First-principles data

CaPbSn2Te4 (Imma), Imma order with 62% unlike pairs / PET-OMAD-S (machine-learned potential) / polycrystalline shear wave velocity 1.836 km s⁻¹ / Debye temperature from elastic wave velocities 191.6 K
CoIn2Ni5 (I4/mmm) / HISS (remark: doubtful: the cell isn't fully relaxed) / polycrystalline shear wave velocity 2.199 km s⁻¹ / Debye temperature from elastic wave velocities 302.1 K
Cu2MnS3SeSi (Cm) / r2SCAN meta-GGA / polycrystalline shear wave velocity 2.621 km s⁻¹ / Debye temperature from elastic wave velocities 327.7 K
Eu (P63/mmc) / HSE06 hybrid DFT / polycrystalline shear wave velocity 1.073 km s⁻¹ / Debye temperature from elastic wave velocities 95.98 K [experimental value: Eu (Im-3m): transverse speed of sound 1.237 km/s (293 K), Debye temperature 118 K (calorimetric)]
LaCe2SnO (P4/mmm) / DFT (PBEsol) / polycrystalline shear wave velocity 2.400 km s⁻¹ / Debye temperature from elastic wave velocities 278.8 K
Cu3V (Pmmn) / DFT (PBEsol) / polycrystalline shear wave velocity 2.946 km s⁻¹ / Debye temperature from elastic wave velocities 432.0 K
BiIn2Se (Imma) / r2SCAN meta-GGA / polycrystalline shear wave velocity 1.576 km s⁻¹ / Debye temperature from elastic wave velocities 173.5 K
CaINSr (P63mc) / HSE06 hybrid DFT / polycrystalline shear wave velocity 2.574 km s⁻¹ / Debye temperature from elastic wave velocities 291.5 K
CaCoGe (Pnma), at 6 GPa / HSE06 hybrid DFT / polycrystalline shear wave velocity 3.085 km s⁻¹ / Debye temperature from elastic wave velocities 405.2 K
CaGa2Se2Te2 (Cccm) / DFT (PBEsol) / polycrystalline shear wave velocity 1.768 km s⁻¹ / Debye temperature from elastic wave velocities 194.6 K
Zn2Cd2S2SeTe (Aem2) / PET-OMat-S (machine-learned potential) / polycrystalline shear wave velocity 2.037 km s⁻¹ / Debye temperature from elastic wave velocities 228.7 K
IrSr2 (C2/m) / DFT-LDA / polycrystalline shear wave velocity 1.495 km s⁻¹ / Debye temperature from elastic wave velocities 162.2 K
ordered MnCo2Si0.5Ge0.5 (P4/mmm) / DFT (PBEsol) / polycrystalline shear wave velocity 3.615 km s⁻¹ / Debye temperature from elastic wave velocities 540.2 K
Al3Co4Ti2 (P-3m1) / DFT (PBEsol) / polycrystalline shear wave velocity 2.921 km s⁻¹ / Debye temperature from elastic wave velocities 424.2 K
Cr3AlN2 (P63/mmc) / DFT (PBEsol) / polycrystalline shear wave velocity 4.171 km s⁻¹ / Debye temperature from elastic wave velocities 644.8 K
ordered CdSe0.5Te0.5 (P-4m2) / DFT-LDA / polycrystalline shear wave velocity 1.625 km s⁻¹ / Debye temperature from elastic wave velocities 174.4 K